Calculated properties

Task: estimate the TASK result for NaAgSe (Cmme).
Answer: hole mass (harmonic mean over directions) 1.188 m_e

Task: estimate the rVV10+U result for Li2AlBSe4 (I-4).
Answer: hole mass (harmonic mean over directions) 0.448 m_e

Task: estimate the r²SCAN-L result for PbZnSSe (P63mc).
Answer: hole mass (harmonic mean over directions) 0.539 m_e

Q: What does vdW-DF3-opt2 give for BeZn3SeTeS2 (Pmm2) (remark: doubtful)?
A: The hole mass (harmonic mean over directions) is 0.459 m_e.

Q: What does DFT (PBEsol) give for Ca2C4N4Se3S (P1) (remark: doubtful)?
A: The hole mass (harmonic mean over directions) is 1.345 m_e.

Task: estimate the HLE17 result for K2YSbTe4 (P2/m) (remark: doubtful).
Answer: hole mass (harmonic mean over directions) 0.686 m_e

Task: estimate the DFT (PBEsol) result for BeHg3S4 (P-43m).
Answer: hole mass (harmonic mean over directions) 0.870 m_e, shear modulus (Hill average) 22.96 GPa, Young's modulus (Hill average) 61.91 GPa, elastic constant C11 86.47 GPa, elastic constant C12 58.86 GPa and elastic constant C44 32.27 GPa

Q: What does r2SCAN meta-GGA give for In4AlPSb4 (I-4m2)?
A: The hole mass (harmonic mean over directions) is 0.075 m_e.

Q: What does r2SCAN meta-GGA give for KCdP (P4/nmm) (remark: doubtful)?
A: The hole mass (harmonic mean over directions) is 0.569 m_e.

Q: What does SCAN+rVV10 give for Rb3KS2 (P-4m2)?
A: The hole mass (harmonic mean over directions) is 2.666 m_e.

Task: estimate the DFT (PBEsol) result for LuIn2GaO6 (P-6m2) (remark: doubtful).
Answer: hole mass (harmonic mean over directions) 1.770 m_e

Task: estimate the rMS-RPBEl result for Mg2TeO5 (Cmcm).
Answer: hole mass (harmonic mean over directions) 2.546 m_e

Q: What does r²SCAN+D3(BJ) give for ZrSe2S6 (C2/m)?
A: The hole mass (harmonic mean over directions) is 0.303 m_e.

Task: estimate the PBEsol+D3(BJ) result for BaMg3O4 (Cmmm) (remark: doubtful).
Answer: hole mass (harmonic mean over directions) 1.004 m_e

Task: estimate the DFT-LDA result for LiTlZrF6 (P312).
Answer: hole mass (harmonic mean over directions) 1.290 m_e

Q: What does DFT (PBEsol) give for BeZn4SSe4 (R3m)?
A: The hole mass (harmonic mean over directions) is 0.314 m_e.

Task: estimate the r2SCAN meta-GGA result for Ba3SrSi2S8 (C2) (remark: doubtful).
Answer: hole mass (harmonic mean over directions) 1.438 m_e

Q: What does MVS give for Li6AsP (P-3m1) (2 + 2 superlattice)?
A: The hole mass (harmonic mean over directions) is 0.599 m_e.

Task: estimate the DFT (PBEsol) result for Na2HgSiSSe3 (Cm) (remark: doubtful).
Answer: hole mass (harmonic mean over directions) 0.880 m_e

Task: estimate the DFT (PBEsol) result for Sn2SiC3 (Imm2).
Answer: hole mass (harmonic mean over directions) 0.339 m_e, shear modulus (Hill average) 111.0 GPa, Young's modulus (Hill average) 270.4 GPa, highest zone-centre vibration of the computed cell 777.2 cm⁻¹, energy of mixing from SiC and SnC in the F-43m structure 52.27 meV/atom and Poisson's ratio (Hill average) 0.218

Task: estimate the r2SCAN meta-GGA result for CaBiS3 (C2/m).
Answer: hole mass (harmonic mean over directions) 0.529 m_e

Task: estimate the DFT (PBEsol) result for cesium tungstate (I-42m) (remark: doubtful).
Answer: hole mass (harmonic mean over directions) 6.090 m_e

Task: estimate the DFT-LDA result for CaAgSeI (R-3m).
Answer: hole mass (harmonic mean over directions) 0.759 m_e

Q: What does rev-vdW-DF2 give for tetragonal lanthanum fluoride selenide?
A: The hole mass (harmonic mean over directions) is 0.446 m_e.

Q: What does DFT (PBEsol) give for Rb2TiCl2I4 (C2/m)?
A: The hole mass (harmonic mean over directions) is 1.054 m_e, the shear modulus (Hill average) is 5.68 GPa, the Young's modulus (Hill average) is 14.75 GPa, the Poisson's ratio (Hill average) is 0.299 and the longitudinal speed of sound in a polycrystal is 2.163 km/s.

Q: What does DFT (PBEsol) give for ScGa4AlAs6 (P3m1)?
A: The hole mass (harmonic mean over directions) is 0.209 m_e.

Task: estimate the MS1 result for Ga4PAs2Sb (Pmm2) (remark: doubtful).
Answer: hole mass (harmonic mean over directions) 0.276 m_e

Q: What does HISS+SOC give for Cs2KAc3Te6 (C2/m)?
A: The hole mass (harmonic mean over directions) is 0.428 m_e and the energy of mixing from CsAcTe2 and KAcTe2 in the R-3m structure is 8.615 meV/atom.

Q: What does DFT (PBEsol) give for Al2SeS (P2/m) (remark: doubtful)?
A: The hole mass (harmonic mean over directions) is 0.771 m_e.

Task: estimate the r²SCAN+rVV10 result for Mg3ZnGe2O8 (P-3m1).
Answer: hole mass (harmonic mean over directions) 1.495 m_e

Q: What does DFT (PBEsol) give for CaInAsO (P63mc)?
A: The hole mass (harmonic mean over directions) is 0.197 m_e, the shear modulus (Hill average) is 30.15 GPa, the Young's modulus (Hill average) is 77.42 GPa, the elastic constant C11 is 114.0 GPa and the elastic constant C12 is 45.57 GPa.

Q: What does r2SCAN meta-GGA give for PbGaAlO4 (P4/nbm)?
A: The hole mass (harmonic mean over directions) is 0.885 m_e.